Calculated properties

crystal, symmetry, system, functional, remark, result, observed
CsCl-type RuGa, -, (210) surface plane, DFT-r2SCAN, -, surface energy 2.19 J/m², -
potassium aluminate, "I4̄2d, no. 122", -, r2SCAN+rVV10, -, B0 78 GPa, -
HoTaN2, P63/mmc, "(10-10) surface, slab: large", DFT-r2SCAN, -, DFT-r2SCAN adsorption energy of atomic hydrogen -0.89 eV; DFT-r2SCAN adsorption energy of atomic nitrogen -1.81 eV; E_ads(H) − E_ads(N) (r2SCAN) 0.92 eV, -
TiIrO₄, "Cmmm, no. 65", (010) surface plane, DFT-r2SCAN, -, work function 5.98 eV, -
yttrium orthoaluminate perovskite, -, -, DD-r2SCANH with spin-orbit coupling, -, calculated E_gap 8.64 eV, -
Mg2Si, Fm-3m, interstitial H, "r2SCAN, against HSE06's band edges", -, "donor ionization energy ΔED from the conduction band edge 0.05 eV; trap depth of the deepest defect level, relative to the nearest band edge 0.05 eV; acceptor ionization energy 0.52 eV; formation energy of H_i⁺ at the VBM 1.15 eV", -
K4Ni3O6, P1, neutral Ni vacancy, r2SCAN+U, -, change in net spin moment caused by a single vacancy 0.00 μB, -
BaPt2Ga2, P21/c, (110) surface, DFT-r2SCAN, -, DFT-r2SCAN adsorption energy of atomic hydrogen -0.36 eV; DFT-r2SCAN adsorption energy of atomic sulfur -1.698 eV; E_ads(H) − E_ads(S) (r2SCAN) 1.34 eV, -
ScRhTe, F-43m, -, DFT-r2SCAN, -, ΔHf -1.20 eV atom⁻¹, -
Ta₅Ge₃B, "P6₃/mcm, no. 193", -, "r2SCAN, for its lowest face", -, surface energy 1.98 J/m²; workfunction ϕ 4.62 eV, -
NaSrSnNbO₆, "F4̄3m, no. 216", -, r2SCAN+rVV10, -, V/N 12.8 Å3/atom, -
Ni₁₅CuSi₂₄, "P3m1, no. 156", -, DFT-r2SCAN, -, B0 169 GPa, -
Dy6WO12, R-3, -, DFT-HSE06, 4f levels left out, calculated minimum direct band gap 4.53 eV, -
YOS, "Cmce, no. 64", (100) surface plane, DFT-r2SCAN, -, surface energy 0.86 J/m², -
SrCaGe, "Pnma, no. 62", -, "derived from HSE06, and from the study of doping limits (r2SCAN, against HSE06's band edges)", -, separation of the n-type and p-type Fermi-level pinning energies 1.92 eV, -
8H-SiC, P63mc, -, G0W0@r2SCAN, -, calculated minimum direct band gap (G0W0+SOC) 4.21 eV; calculated G₀W₀+SOC gap difference Eg(direct) − Eg(fundamental) 1.20 eV, -
vanadium monosulfide, "P6₃/mmc, no. 194", -, DFT-HSE06, -, calculated minimum direct band gap 2.76 eV, -
Ca₈Mg₈GeO₄(AsO₄)₇F₈, "C2, no. 5", -, r2SCANh, the magnetic order is undecided, net spin moment 0.02 μ_B/atom, -
Zr₃AlN, "Cmcm, no. 63", (130) surface plane, r2SCAN+rVV10, -, work function 3.81 eV, -
silicon diselenide, "Fdd2, no. 43", spin-paired calculation, r2SCAN+rVV10, -, ρ 3.74 g/cm³; cohesive energy 3.90 eV atom⁻¹, "SiSe2 (phase not stated): density 3.665 g/cm³, cohesive energy 3.61 eV per atom (heats of formation)"
Ba₂NiSn₆, "Amm2, no. 38", -, DFT-r2SCAN, -, G-modulus 25 GPa; E-modulus 63 GPa, -
SrCaAl4O8, P21, -, DFT-r2SCAN, -, B0 81 GPa, -
ZnGa₂SiAs₄, "I4̄2m, no. 121", -, DFT-HSE06, -, calculated minimum direct band gap 1.62 eV; calculated fundamental gap including spin–orbit effects 1.53 eV; ρ 4.96 g/cm³; energy relative to the most stable decomposition products 1 meV/atom, -
Ti₂Ge, "I4/mcm, no. 140", (101) surface plane, RPBE, "on (101), with the saddle 0.50 eV below the gas", dissociative adsorption barrier of gas-phase H₂O (RPBE) 0.00 eV, -